{"compound": "a-SiO₂ (4.1 OH/nm²)", "system": "etch step (*O)2SiCl2 + HCl(g) + H2O(g) → (*O)SiCl3 + *OH + H2O(g) (HCl breaking the Si-O back bond, with H2O as the proton's relay; once the site has reacted with 1 HCl), at the Si atom initially bonded to two O (1.60, 1.61 Å) and two Cl (2.02, 2.04 Å), 1.61 Å bond cleaved, 1.45 nm² surface cell", "method": "HSE06-D3(BJ)//r2SCAN+rVV10 with a ωB97M-V cluster correction", "remark": "not checked against measurements; one patch of a glass that a learned potential made; one site of one small amorphous model; the surface is metastable, as it has a lower form", "co-adsorption energy of both molecules before reaction (negative if bound) [eV]": -1.08, "reaction energy (from the separated reactants to the separated products) [eV]": -0.07, "reaction energy (from the separated reactants to the adsorbed products, before desorption) [eV]": -0.58, "desorption energy of the gaseous product [eV]": 0.51}